| Compound | Space group | System | Functional | Energy difference ΔE with respect to the unstrained lattice [meV per atom] | Longitudinal stress in uniaxial tension (+) or compression (−) [GPa] |
|---|---|---|---|---|---|
| C2SiTi | P6_3mc | uniaxial strain ∥ [0001]: +3% | DFT (PBE) | 10.01 | 9.215 |
| W2IrPt | Pmm2 | +3% uniaxial strain along [010] | MACE-MPA-0 (machine-learned potential) | 18.89 | 12.87 |